Calculations on tetragonal Al1 Ge2 Sb1 (space group I4̄2d) with DFT-r2SCAN yield a lowest optical phonon at the zone centre (negative if imaginary) of 67.74 cm⁻¹.

With DFT-PBEsol, we obtain for Ba2Rh (space group P-3m1) a lowest optical phonon at the zone centre (negative if imaginary) of 47.10 cm⁻¹, a resistivity from phonons at 300 K (in the basal plane) of 35.22 μΩ cm, a resistivity from phonons at 300 K (along c) of 37.75 μΩ cm, an electron-phonon coupling constant λ of 0.299 and an electrons' mean free path at 300 K of 6.830 nm.

Calculations on AgSbSn (space group Amm2) with PET-OMat-S (machine-learned potential) (remark: doubtful: it relaxed to a cell whose proportions differ from the given one's by over 8%) yield a lowest optical phonon at the zone centre (negative if imaginary) of 15.74 cm⁻¹.

Calculations on tetragonal Ba2 Ca4 Ge1 Si3 Sr2 (space group I4mm) with DFT-PBEsol yield a lowest optical phonon at the zone centre (negative if imaginary) of 43.09 cm⁻¹.